Calculated properties

## amorphous Al2O3 with 7.2 OH per nm², reaction HBpin → B(pin)* + H* (HBpin = pinacolborane), 1.11 nm² cell
optB88-vdW//r²SCAN+rVV10 results
remark: r2SCAN+rVV10 missed its lab check on barriers; one patch of a glass that a learned potential made; the slab has a lower form
energy of the transition state with respect to the separated reactants: -0.57 eV

## a-SiO2 with an OH site density of 4.1 sites/nm², reaction O-H* + Ru(PhEt)(Et-chd) → O-Ru(PhEt)(Et-chd·H)* (Ru(PhEt)(Et-chd) = (1-ethyl-1,4-cyclohexadiene)(ethylbenzene)ruthenium) at a full inhibitor layer of trimethoxy(propyl)silane (bound by Si(nPr)(OMe)3 + H* → SiC5H13O2* + CH4O; 2.8 per nm²), 1.45 nm² of surface per supercell
optB88-vdW//r²SCAN+rVV10 results
remark: not checked against measurements; a structure isn't fully relaxed; from a constrained structure, not a true saddle; one patch of a glass that a learned potential made; the slab has a lower form
energy of the transition state with respect to the separated reactants: 5.37 eV
TS energy on the inhibited surface relative to that on the uninhibited surface, each at its best site: 6.54 eV

## amorphous Si3N4 surface with 4.3 NH2 nm⁻² and 4.3 NH nm⁻², reaction Ru(tmm)(CO)3 → Ru(tmm)(CO)2* + CO (Ru(tmm)(CO)3 = tricarbonyl(trimethylenemethane)ruthenium) at a full inhibitor layer of butanal (bound by butanal → C4H8O*; 0.9 per nm²), 1.16 nm² of surface per supercell
optB88-vdW//r²SCAN+rVV10 results
remark: not checked against measurements; an unconfirmed saddle; its edge-sharing tetrahedra may be unusually reactive; one patch of a glass that a learned potential made; the slab has a lower form
energy of the transition state with respect to the separated reactants: 0.69 eV
activation barrier from the adsorbed state: 1.60 eV
TS energy on the inhibited surface relative to that on the uninhibited surface, each at its best site: -0.01 eV

## clean (0001) facet of Ru, reaction Mo(cht)(CO)3 → C10H7MoO3* + H* (by C-H scission; Mo(cht)(CO)3 = tricarbonyl(cycloheptatriene)molybdenum), 1.01 nm² of surface per supercell
RPBE//r²SCAN+rVV10 results
remark: r2SCAN+rVV10 missed its lab check on barriers
energy of the transition state with respect to the separated reactants: -0.49 eV

## bare W(110), reaction [C6H5N]H* + Ta(NtBu)(NMe2)3 → [C6H5N]Ta(NtBu)(NMe2)2* + HNMe2 (Ta(NtBu)(NMe2)3 = (tert-butylimido)tris(dimethylamido)tantalum) at a full inhibitor layer of aniline (bound by aniline → C6H6N* + ½ H2; 2.0 per nm²), 1.48 nm² cell
r²SCAN+rVV10 results
remark: not checked against measurements
energy of the transition state with respect to the separated reactants: -0.26 eV
activation barrier from the adsorbed state: 0.89 eV
ΔE, separated reactants → adsorbed products: -1.52 eV
ΔE_rxn (separated reactants → separated products): -1.02 eV

## a-HfO2 with an OH site density of 6.7 sites/nm², reaction Ta(NMe2)5 → Ta(NMe2)4* + NMe2* (with one of the surface's OH pulled off it and onto the Ta, so that the unit has no bond to the surface; Ta(NMe2)5 = pentakis(dimethylamido)tantalum), 1.19 nm² of surface per supercell
ωB97M-V//r²SCAN+rVV10 results
remark: r2SCAN+rVV10 missed its lab check on barriers; one patch of a glass that a learned potential made
energy of the transition state with respect to the separated reactants: -0.42 eV